Hf4ZrSe8Te2 (P3m1), neutral Hf vacancy (site 2 of 4), 45-atom cell / rVV10 / electronic density of states near the Fermi level (within about 0.4 eV) 0.195 states/eV per atom
cubic ZrMn₄In (F4̄3m, no. 216) / OFR2 / electronic density of states near the Fermi level (within about 0.4 eV) 0.899 states/eV per atom / spin polarization P close to the Fermi level -26.47 % / maximum atom-resolved spin moment 3.457 Bohr magnetons
Y2Te3 (Fddd), (010) surface, 12.1 Å film / DFT-PBEsol / electron affinity 4.38 eV
monoclinic Ba₃Pd₂Cu₂ (C2/m, no. 12), (010) surface, 4.4 Å thick film / HISS (remark: doubtful: it includes the strain energy of another functional's geometry) / E_surf 0.51 J m-2
Po (Pm-3m), (311) surface, 11.9 Å film / DFT-HSE06 (remark: doubtful: it includes the strain energy of another functional's geometry) / E_surf 0.23 J m-2
trigonal Co₂Pt₃Ni (P3̄m1, no. 164) / r2SCAN+rVV10 / formation energy per atom -0.09 eV per atom
MgScNiCu (F-43m) / DFT-HSE06 / electronic density of states near the Fermi level (within about 0.4 eV) 0.523 states/eV per atom
trigonal MgCdZnSe₃ (P3m1, no. 156), Al substituting for Zn (Al_{Zn}) (site 2 of 2), 1 out of 6 / DFT-r2SCAN / lattice parameter a 4.204 Å / c-axis length 20.56 Å / ⟨dNN⟩ (dopant site, 4-fold coordination) 2.455 Å / atomic volume change ΔΩ/Ω0 1.284 %